DFT results

[DFT (r2SCAN)] TiCo2Ge [P4_2/mmc, No. 131]: density = 7.904 g/cm³, average nearest-neighbour interatomic distance = 2.526 Å, cell length a = 5.867 Å, unit-cell parameter c = 5.820 Å
[DFT (r2SCAN)] PtCu [P2_13, No. 198]: density = 15.58 g/cm³, average nearest-neighbour interatomic distance = 2.536 Å, cell length a = 4.796 Å, mean distance between the copper site and the 7 closest atoms = 2.568 Å [observed: PtCu (hongshiite, R-3m): density = 15.75 g/cm³]
[DFT (PBEsol)] PbLiSeF [P4/nmm]: density = 6.944 g/cm³, average nearest-neighbour interatomic distance = 2.537 Å, cell length a = 4.064 Å, unit-cell parameter c = 9.039 Å, mean distance between the lead site and the 4 closest atoms = 2.522 Å
[DFT (r2SCAN)] ordered YSi1.25Ge0.75 [C2, No. 5]: density = 4.907 g/cm³, average nearest-neighbour interatomic distance = 2.601 Å, cell length a = 5.614 Å, b = 15.34 Å, unit-cell parameter c = 5.613 Å, β angle of the conventional unit cell = 91.32 degrees
[rVV10] C4H2N2Te4 [P2_1/c, No. 14], at 4.5 GPa: density = 5.020 g/cm³, average nearest-neighbour interatomic distance = 1.502 Å, Te-site bond distance averaged over the first neighbor shell = 2.104 Å
[DFT (r2SCAN)] Mo3Ni5 [Pmm2]: density = 9.744 g/cm³, average nearest-neighbour interatomic distance = 2.516 Å, cell length a = 3.493 Å, b = 5.272 Å, unit-cell parameter c = 5.380 Å, mean distance between the nickel site and the 12 closest atoms = 2.583 Å
[DFT (PBEsol)] TiOsFeAl [F-43m], +1.2% biaxial strain in the (001) plane: density = 10.05 g/cm³, average nearest-neighbour interatomic distance = 2.583 Å, minimum first-shell distance around Os = 2.583 Å, longest Os bond length in the first coordination shell = 2.583 Å, lattice strain perpendicular to the (001) planes = -1.110 %
[hybrid DFT (HSE06)] Cs4RbKAs2 [P-62m, No. 189]: density = 3.636 g/cm³, average nearest-neighbour interatomic distance = 3.661 Å, cell length a = 10.52 Å, unit-cell parameter c = 11.53 Å, mean distance between the arsenic site and the 11 closest atoms = 3.836 Å
[DFT (r2SCAN)] Lu6As2Sb3Bi [C2/m]: density = 9.214 g/cm³, average nearest-neighbour interatomic distance = 2.916 Å, cell length a = 18.40 Å, b = 4.215 Å, unit-cell parameter c = 8.472 Å, β angle of the conventional unit cell = 103.3 degrees
[DFT (PBEsol)] NaBi2S3F [P2_1/m, No. 11]: density = 5.890 g/cm³, average nearest-neighbour interatomic distance = 2.639 Å, cell length a = 6.935 Å, b = 4.014 Å, unit-cell parameter c = 11.63 Å, β angle of the conventional unit cell = 104.3 degrees
[DFT (r2SCAN)] In2Ga5P5Sb2 [R3m]: density = 4.792 g/cm³, average nearest-neighbour interatomic distance = 2.435 Å, cell length a = 4.087 Å, unit-cell parameter c = 70.20 Å, mean distance between the phosphorus site and the 4 closest atoms = 2.466 Å
[DFT (r2SCAN)] Cu4HfGeO8 [C2/m, No. 12]: density = 6.934 g/cm³, average nearest-neighbour interatomic distance = 1.951 Å, cell length a = 10.40 Å, b = 5.917 Å, unit-cell parameter c = 6.048 Å, β angle of the conventional unit cell = 125.4 degrees
[DFT (r2SCAN)] K4CdZnSn2 [Cm]: density = 3.238 g/cm³, average nearest-neighbour interatomic distance = 3.176 Å, cell length a = 15.35 Å, b = 10.88 Å, unit-cell parameter c = 10.55 Å, β angle of the conventional unit cell = 93.72 degrees
[DFT (r2SCAN)] TaCu5 [C2/m]: density = 10.91 g/cm³, average nearest-neighbour interatomic distance = 2.526 Å, cell length a = 8.770 Å, b = 2.676 Å, unit-cell parameter c = 7.053 Å, β angle of the conventional unit cell = 113.5 degrees
[DFT (r2SCAN)] Ti3Mo5 [Imm2, No. 44]: density = 8.193 g/cm³, average nearest-neighbour interatomic distance = 2.666 Å, cell length a = 3.157 Å, b = 4.504 Å, unit-cell parameter c = 17.77 Å, mean distance between the titanium site and the 14 closest atoms = 2.925 Å
[DFT (r2SCAN)] NbWCo4 [F-43m]: density = 11.22 g/cm³, average nearest-neighbour interatomic distance = 2.512 Å, cell length a = 6.720 Å, mean distance between the tungsten site and the 16 closest atoms = 2.817 Å
[DFT (r2SCAN)] CdHgZn3Se5 [R3m, No. 160]: density = 5.942 g/cm³, average nearest-neighbour interatomic distance = 2.508 Å, cell length a = 4.130 Å, unit-cell parameter c = 51.30 Å, mean distance between the selenium site and the 4 closest atoms = 2.545 Å
[DFT (r2SCAN)] Sc2LiGa2 [P4/mbm, No. 127]: density = 4.081 g/cm³, average nearest-neighbour interatomic distance = 2.708 Å, cell length a = 6.856 Å, unit-cell parameter c = 4.091 Å, mean distance between the lithium site and the 4 closest atoms = 2.667 Å
[DFT (PBEsol)] Fe10Si [C2/m, No. 12], spins alternating (010) planes (remark: doubtful: the cells may differ in a second way, such as a distortion that only some of them made, so their differences needn't come from the stated change): density = 8.686 g/cm³, average nearest-neighbour interatomic distance = 2.355 Å
[DFT (r2SCAN)] Ba4Ga3Si [Pmm2]: density = 4.713 g/cm³, average nearest-neighbour interatomic distance = 3.043 Å, cell length a = 4.384 Å, b = 4.970 Å, unit-cell parameter c = 12.72 Å, mean distance between the silicon site and the 2 closest atoms = 2.627 Å
[DFT (r2SCAN)] NbW2Co4 [I4mm, No. 107]: density = 12.29 g/cm³, average nearest-neighbour interatomic distance = 2.535 Å, cell length a = 3.105 Å, unit-cell parameter c = 19.52 Å, mean distance between the cobalt site and the 8 closest atoms = 2.547 Å
[DFT (PBEsol)] Ta2As2SO [P-1]: density = 9.337 g/cm³, average nearest-neighbour interatomic distance = 2.254 Å, cell length a = 5.175 Å, b = 5.982 Å, unit-cell parameter c = 6.746 Å, mean distance between the arsenic site and the 4 closest atoms = 2.656 Å
[DFT (PBEsol)] Pb5GeSe3S3 [P4/mmm, No. 123]: density = 7.647 g/cm³, average nearest-neighbour interatomic distance = 2.892 Å, cell length a = 4.190 Å, unit-cell parameter c = 17.83 Å, mean distance between the germanium site and the 6 closest atoms = 2.893 Å
[DFT (r2SCAN)] Y2ScInO6 [R-3, No. 148]: density = 5.326 g/cm³, average nearest-neighbour interatomic distance = 2.145 Å, cell length a = 5.661 Å, unit-cell parameter c = 14.62 Å, mean distance between the indium site and the 6 closest atoms = 2.172 Å
[DFT (r2SCAN)] PbMgSeTe [P2/m, No. 10]: density = 6.524 g/cm³, average nearest-neighbour interatomic distance = 2.962 Å, cell length a = 7.381 Å, b = 4.267 Å, unit-cell parameter c = 7.492 Å, β angle of the conventional unit cell = 109.1 degrees
[DFT (PBEsol)] Co2Ag2CuRh [C2/m, No. 12]: density = 10.30 g/cm³, average nearest-neighbour interatomic distance = 2.517 Å, cell length a = 9.278 Å, b = 5.363 Å, unit-cell parameter c = 7.857 Å, β angle of the conventional unit cell = 124.4 degrees
[DFT (PBEsol)] cubic Laves phase uranium dialuminide, +2% uniaxial strain along [001]: density = 8.662 g/cm³, average nearest-neighbour interatomic distance = 2.842 Å, minimum first-shell distance around Al = 2.685 Å, longest Al bond length in the first coordination shell = 2.715 Å, ⟨ε_⊥⟩ = -0.207 % [observed: unstrained UAl2 (Fd-3m): density = 8.26 g/cm³]
[DFT (r2SCAN)] NaAu3VTe4 [P-43m, No. 215]: density = 7.154 g/cm³, average nearest-neighbour interatomic distance = 2.705 Å, cell length a = 6.485 Å, mean distance between the vanadium site and the 4 closest atoms = 2.618 Å
[DFT (r2SCAN)] Sc4AgHg2In [R-3m, No. 166]: density = 7.798 g/cm³, average nearest-neighbour interatomic distance = 2.967 Å, cell length a = 4.941 Å, unit-cell parameter c = 24.28 Å, mean distance between the mercury site and the 14 closest atoms = 3.230 Å
[DFT (r2SCAN)] SrMnCdP [P4/nmm, No. 129]: density = 4.874 g/cm³, average nearest-neighbour interatomic distance = 2.761 Å, cell length a = 4.072 Å, unit-cell parameter c = 11.75 Å, mean distance between the cadmium site and the 4 closest atoms = 2.879 Å
[DFT (r2SCAN)] Cu2SO3 [P2_1/c, No. 14]: density = 5.025 g/cm³, average nearest-neighbour interatomic distance = 1.709 Å, cell length a = 4.241 Å, b = 7.281 Å, unit-cell parameter c = 9.475 Å, β angle of the conventional unit cell = 110.6 degrees
[DFT (PBEsol)] PbGeAs2 [Fdd2, No. 43]: density = 7.338 g/cm³, average nearest-neighbour interatomic distance = 2.574 Å, cell length a = 8.128 Å, b = 10.72 Å, mean distance between the lead site and the 4 closest atoms = 2.914 Å